DFT results

Crystal, Symmetry, Functional, Calculated lowest direct band-gap energy E_dir [eV]
ordered Cd0.5Zn0.5Te, R3m, PW91, 0.644